[hybrid DFT (HSE06)] free-standing 2H-WS2 monolayer with Ti at the W site (remark: the spin is unsure; may be a broken-symmetry spin state; such sites, shapes and spins missed their lab check): total spin moment, charge state 0 = 0.0 μB
[hybrid DFT (HSE06)] interstitial H near Si3N4 on polar GaN faces, Si3N4 side of interface 2 between N-polar GaN(000-1) and amorphous Si3N4, depth 0.9 Å, coordinated by 1 N in the +1 charge state and 1 Si in the -1 state (remark: one site in one model): total spin magnetization in charge state -1 = 0.00 μB, shortest bond length of the H atom, to Si, charge state -1 = 1.478 Å, partial charge of the hydrogen atom from intrinsic atomic orbitals, charge state -1 = -0.17 e
[hybrid DFT (HSE06)] an O vacancy near the interface of amorphous Al2O3 on amorphous InGaZnO4, 4.3 Å into the amorphous Al2O3 from interface 1, at a site bonded to 4 Al (remark: one site in one model): total spin magnetization in charge state +1 = 1 μB, closest Al–Al distance across the vacancy at charge +1 = 2.91 Å, largest atomic Hirshfeld spin population, on Al, charge state +1 = 0.22 μB
[hybrid DFT (HSE06)] Cl on an outer site of N in free-standing monolayer MoSi2N4 (remark: such sites, shapes and spins missed their lab check): total spin moment, charge state -1 = 1 μB, Cl–Si bond length to the nearest neighbor (q = -1) = 2.27 Å, Bader charge on Cl (q = -1) = -0.77 e, total spin moment, charge state -2 = 0.0 μB, Cl–Si bond length to the nearest neighbor (q = -2) = 2.30 Å, Bader charge on Cl (q = -2) = -0.80 e
[hybrid DFT (HSE06)] interstitial hydrogen near the interfaces of SiO2 on the polar basal faces of 4H-SiC, 0.6 Å into the amorphous SiO2 from interface 1, the Si face, (0001), of 4H-SiC against SiO2, bonded to 1 Si at charge +1, bonded to 1 Si at charge -1 (remark: one site in one model): total spin magnetization in charge state +1 = 0.00 μB, shortest bond length of the H atom, to Si, charge state +1 = 1.476 Å, partial charge of the hydrogen atom from intrinsic atomic orbitals, charge state +1 = -0.13 e
[hybrid DFT (HSE06)] an adatom of F on free-standing monolayer GaTe (remark: the same atoms are lower as another defect; such sites, shapes and spins missed their lab check): total spin moment, charge state +1 = 0.0 μB, F–Ga bond length to the nearest neighbor (q = +1) = 1.76 Å, z(F) − z(outer atomic plane), charge state q = +1 = 1.95 Å, Bader charge on F (q = +1) = -0.74 e, total spin moment, charge state 0 = 1 μB, F–Ga bond length to the nearest neighbor (q = 0) = 1.78 Å
[RPBE-D3(0) on r2SCAN+rVV10 geometries] single chlorine atom on a perfect, unsupported monolayer of hexagonal BN, in its as-landed position: total magnetization = 1 μB
[hybrid DFT (HSE06)] interstitial O near the interfaces of HfO2 over SiO2 on Si(001), 0.8 Å into the Si from interface 1, the upper (001) face of Si against SiO2, bonded to 2 Si at charge 0 (remark: one site in one model): total spin magnetization in charge state 0 = 0.00 μB, shortest bond length of the O atom, to Si, charge state 0 = 1.612 Å, partial charge of the oxygen atom from intrinsic atomic orbitals, charge state 0 = -0.91 e
[hybrid DFT (HSE06)] an O vacancy with added 2 H near the interface of amorphous HfO2 on amorphous In2O3, 2.4 Å into the amorphous In2O3 from interface 1 (remark: one site in one model; the passivant doesn't stay bonded at the defect): total spin magnetization in charge state +4 = 0.00 μB
[hybrid DFT (HSE06)] an O vacancy near the interface of monoclinic HfO2(001) on amorphous SiO2, 4.8 Å into the amorphous SiO2 from interface 1, at a site bonded to 2 Si (remark: one site in one model): total spin magnetization in charge state +2 = 0.00 μB, closest Si–Si distance across the vacancy at charge +2 = 4.27 Å
[hybrid DFT (HSE06)] As• defect bonded to one each of Al, Ga and In near the Al2O3/In0.5Ga0.5As(001) (As-terminated) interface, in In0.5Ga0.5As, 0.8 Å from the lower As-terminated In0.5Ga0.5As(001)/Al2O3 interface (no. 2) (remark: one site in one model): total spin magnetization in charge state -1 = 0.00 μB, shortest bond length of the As atom, to Ga, charge state -1 = 2.456 Å, partial charge of the arsenic atom from intrinsic atomic orbitals, charge state -1 = -0.33 e
[hybrid DFT (HSE06)] O vacancy with added H near the amorphous SiO2/amorphous InGaZnO4 interface (model 2), d_int = 3.2 Å (in a-InGaZnO4, from interface #1) (remark: one site in one model): total spin magnetization in charge state +1 = 0.00 μB, shortest bond length of the H atom, to Ga, charge state +1 = 1.569 Å, partial charge of the hydrogen atom from intrinsic atomic orbitals, charge state +1 = -0.27 e
[hybrid DFT (HSE06)] near-interfacial V_O in Si0.5Ge0.5(001)/SiO2/HfO2 (Si0.5Ge0.5 pseudomorphic to Si), 0.1 Å into the amorphous SiO2 from interface 1, the upper (001) face of Si0.5Ge0.5 against SiO2, at a site bonded to 2 Si (remark: one site in one model): total spin magnetization in charge state 0 = 0.00 μB, closest Si–Si distance across the vacancy at charge 0 = 2.48 Å
[hybrid DFT (HSE06)] an N vacancy near the interface of Si3N4 on Si(001), 4.3 Å into the amorphous Si3N4 from interface 2, at a site bonded to 3 Si (remark: one site in one model): total spin magnetization in charge state 0 = 1 μB, closest Si–Si distance across the vacancy at charge 0 = 2.56 Å, largest atomic Hirshfeld spin population, on Si, charge state 0 = 0.47 μB
[hybrid DFT (HSE06)] Si vacancy near the interface of coherently strained Si0.75Ge0.25 on a Si(001) substrate, in Si0.75Ge0.25, 4.8 Å from interface 1, bonded to 4 Si atoms (remark: one site in one model): total spin magnetization in charge state -1 = 1 μB, closest Si–Si distance across the vacancy at charge -1 = 2.74 Å, largest atomic Hirshfeld spin population, on Si, charge state -1 = 0.28 μB
[hybrid DFT (HSE06)] missing O atom with N added, near the boundary of amorphous Al2O3 on amorphous In3GaZn2O8, d_int = 2.6 Å (in a-In3GaZn2O8, from interface #1) (remark: one site in one model): total spin magnetization in charge state +1 = 0.00 μB, shortest bond length of the N atom, to O, charge state +1 = 1.486 Å, partial charge of the nitrogen atom from intrinsic atomic orbitals, charge state +1 = -0.69 e
[r2SCAN+rVV10] free-standing pristine monolayer h-BN, in a periodic sheet of 72 atoms: total magnetization = 0.00 μB, radius of the widest straight channel through the sheet (to the nuclei) = 1.44 Å, out-of-plane buckling = 0.01 Å
[hybrid DFT (HSE06)] Si vacancy near the interface of SiO2 on Si(001) under 1.5% biaxial tension, 7.6 Å on the Si side of interface 1, site bonded to 4 Si atoms (remark: one site in one model): total spin magnetization in charge state -1 = 1 μB, closest Si–Si distance across the vacancy at charge -1 = 2.74 Å, largest atomic Hirshfeld spin population, on Si, charge state -1 = 0.47 μB
[hybrid DFT (HSE06)] N_Se defect in freestanding single-layer 2H-WSe2 at −2% biaxial strain (remark: such sites, shapes and spins missed their lab check): total spin moment, charge state +1 = 0.0 μB, N–W bond length to the nearest neighbor (q = +1) = 1.96 Å, Bader charge on N (q = +1) = -1.26 e, total spin moment, charge state 0 = 1 μB, N–W bond length to the nearest neighbor (q = 0) = 1.99 Å, Bader charge on N (q = 0) = -1.26 e
[hybrid DFT (HSE06)] free-standing 2H-MoSe2 monolayer with Si at the Se site (remark: such sites, shapes and spins missed their lab check): total spin moment, charge state +1 = 1 μB, Si–Mo bond length to the nearest neighbor (q = +1) = 2.37 Å, Bader charge on Si (q = +1) = 0.40 e, total spin moment, charge state 0 = 0.0 μB, Si–Mo bond length to the nearest neighbor (q = 0) = 2.36 Å, Bader charge on Si (q = 0) = 0.43 e
[hybrid DFT (HSE06)] vacancy of Zr in free-standing monolayer ZrNCl (β) (remark: such sites, shapes and spins missed their lab check): total spin moment, charge state +2 = 0.0 μB, total spin moment, charge state +1 = 1 μB, total spin moment, charge state 0 = 0.0 μB, total spin moment, charge state -1 = 1 μB, total spin moment, charge state -2 = 0.0 μB
[hybrid DFT (HSE06)] interstitially incorporated H close to where the Al2O3 film meets the 4H-SiC(0001) substrate, 3.7 Å into the amorphous Al2O3 from interface 1, the Si face, (0001), of 4H-SiC against Al2O3, bonded to 1 O at charge +1, bonded to 2 Al at charge -1 (remark: one site in one model): total spin magnetization in charge state 0 = 1 μB, partial charge of the hydrogen atom from intrinsic atomic orbitals, charge state 0 = 0.09 e, largest atomic Hirshfeld spin population, on H, charge state 0 = 0.61 μB
[hybrid DFT (HSE06)] vacant O site near the boundary between non-crystalline HfO2 and non-crystalline In3GaZn2O8, 2.8 Å from interface 2 in a-In3GaZn2O8, coordinated by 3 In and 1 Zn (remark: one site in one model): total spin magnetization in charge state +2 = 0.00 μB, closest In–In distance across the vacancy at charge +2 = 3.50 Å
[hybrid DFT (HSE06)] single P atom adsorbed on a suspended 2H-MoTe2 monolayer (remark: such sites, shapes and spins missed their lab check): total spin moment, charge state +2 = 1 μB, P–Te bond length to the nearest neighbor (q = +2) = 2.45 Å, z(P) − z(outer atomic plane), charge state q = +2 = 1.09 Å, Bader charge on P (q = +2) = -0.22 e, P–Te bond length to the nearest neighbor (q = +1) = 2.43 Å, z(P) − z(outer atomic plane), charge state q = +1 = 2.25 Å